## cubic Fr2ScInCl6 (space group No. 225), (110) surface, slab thickness = 7.7 Å
HSEsol results
electron affinity: 2.29 eV